Formula & Symmetry & System & Theory & Remark & Calculated lowest direct bandgap [eV] \\
\hline
SiC2 & P-3m1 & - & HSE06@PBE & - & 3.089 \\
F2OSn2 & No. 12 & -1.6% biaxial strain parallel to (100) & DFT (LDA) & - & 2.453 \\
AgLiNb2O6 & No. 146 & at the lattice parameters of NaLiNb2O6 & BLYP & - & 2.248 \\
In8S2Se3Te3 & No. 156 & - & DFT (LDA) & doubtful: the gap is so narrow that the bands may be crossed or inverted & 0.093 \\